DFT results

V_{Ga}–F_{N} in wurtzite GaN (P6₃mc, no. 186) (charge -1, Cs symmetry) was studied in HSE06 at r2SCAN's lattice, where its mean distance from F to 3 Ga neighbours (for the defect's F, 72-site cell, one k-point) equals 2.089 Å.